compound, symmetry, case, functional, remark, E_surf [J/m^2]
fluorite-type HgF2, -, "(110) facet, 21.5 Å slab", DFT-r2SCAN, -, 0.5
La2NiSn4, Amm2, "(110) facet, 4.8 Å slab", r2SCAN+rVV10, doubtful: it includes the strain energy of another functional's geometry, 1.1
V7Co, I4/mmm, "(100) facet, 6.2 Å slab", MACE-MPA-0 (machine-learned potential), -, 2.4
KCuH2, C2/m, "(110) facet, 8.3 Å slab", MACE-MPA-0 (machine-learned potential), doubtful, 0.4
TaRhAl2, P4/mmm, "(110) facet, 16.5 Å slab", DFT-r2SCAN, -, 2.2
Tl2Cu2HfSe4, C2/m, "(010) surface, 3.8 Å film", r2SCAN+rVV10+SOC, doubtful: it includes the strain energy of another functional's geometry, 0.4
Fe2AlSi, P4/mmm, "(110) facet, 11.8 Å slab", DFT-r2SCAN, -, 1.9
ZrPtSi, P63mc, "(10-10) facet, 7.3 Å slab", PET-MAD-S 1.6 (machine-learned potential), -, 2.2
Bi4SeTe5, C2/m, "(010) surface, 6.5 Å film", DFT (LDA), doubtful: it includes the strain energy of another functional's geometry, 0.6
LaNiCuSi2, I-4m2, "(100) facet, 6.1 Å slab", PET-MAD-S 1.6 (machine-learned potential), -, 1.5
HfNbAg, P4/nmm, "(001) facet, 9.6 Å slab", GAM, -, 3.5
Pr2O2Te, I4/mmm, "(101) surface, 3.8 Å film", DFT-PBEsol, -, 0.8
CdPbAsP, Cc, "(010) facet, 4.3 Å slab", WC, doubtful: it includes the strain energy of another functional's geometry, 0.5
Hf3Zr2N4, C2/m, "(110) facet, 6.0 Å slab", DFT-PBEsol, -, 2.9
CdSn4Te5, I4/m, "(100) facet, 4.9 Å slab", PET-OMAD-S (machine-learned potential), -, 0.3
Hf3Zr3AuSb2, P-62m, "(10-10) facet, 20.0 Å slab", PET-OMat-S (machine-learned potential), -, 1.5